Calculated properties

We ran ωB97X-D3(BJ) on the gas-phase abstraction Ir(MeCp)(cod) + H → Ir(cyclo[CH2CH2CHCHCH2CHCHCH])(MeCp) + H2 (cod: 1,5-cyclooctadiene) and found that its Hirshfeld charge q(Ir) in the first product is 0.19 e, its newly formed H–H bond length in the second product is 0.76 angstrom and its Mayer BO (new H-H bond, product 2) is 1.00.
When the gas-phase abstraction Ir(acac)(cod) + OH → Ir(cyclo[CH2CH2CHCHCH2CHCHCH])(acac) + H2O (acac: acetylacetonate, cod: 1,5-cyclooctadiene) is calculated with ωB97X-D3(BJ), the Hirshfeld charge q(Ir) in the first product is 0.20 e, the d(O–H) of the new bond in the second product is 0.96 angstrom, the O–H Mayer bond order in the second product (new bond) is 1.00 and the charge on the oxygen centre in the second product by Hirshfeld partitioning is -0.33 e.
When the gas-phase abstraction Ir(MeCp)(chd) + H → Ir(cyclo[C(CH2)CHCHCHCH])(chd) + H2 (chd: 1,3-cyclohexadiene) is calculated with ωB97X-D3(BJ), the Hirshfeld charge q(Ir) in the first product is 0.16 e, the newly formed H–H bond length in the second product is 0.76 angstrom and the Mayer BO (new H-H bond, product 2) is 1.00.
We ran ωB97X-D3(BJ) on the gas-phase abstraction Ir(EtCp)(cod) + CH3 → Ir(cyclo[C(CH2CH2)CHCHCHCH])(cod) + CH4 (cod: 1,5-cyclooctadiene) and found that its Hirshfeld charge q(Ir) in the first product is 0.19 e, its d(C–H) of the new bond in the second product is 1.10 angstrom, its C–H Mayer bond order in the second product (new bond) is 1.00 and its charge on the carbon centre in the second product by Hirshfeld partitioning is -0.17 e.
We ran ωB97X-D3(BJ) on the bimolecular gas-phase abstraction step SiH3 + IrF6 → SiH3F + IrF5 (remark: a ground state's spin is unsure) and found that its Hirshfeld charge q(Ir) in the first product is 0.84 e.